(111)-oriented silicon in which every top surface atom carries one F atom, etch step (*Si)3SiF + MeOH(g) → (*Si)3Si(OCH3) + HF(g) (MeOH replacing F), A_cell = 1.15 nm² by HSE06-D3(BJ)//r2SCAN+rVV10 with a ωB97M-V cluster correction (remark: r2SCAN+rVV10 missed its lab check on barriers) → barrier height ΔE‡ above the adsorbed pre-reaction complex 0.89 eV, transition-state energy minus the sum of the isolated reactant energies 0.57 eV, reverse barrier height measured from the adsorbed product state 0.63 eV, overall energy barrier (largest increase from any state to a subsequent one, including desorption) 0.89 eV